the aqueous equilibrium C6H7NO6²⁻ ⇌ C6H6NO6³⁻ + H⁺, ligand, in any protonation state: nitrilotriacetate / ωB97M-V/SMD//B3LYP-D4 with 12 explicit outer waters (remark: the method's mean absolute error on like measurements is 1.1 log units) / dissociation constant (pKa, 25 °C): 12.4 / standard Gibbs free energy change for the reaction at 25 °C: 70.8 kJ mol⁻¹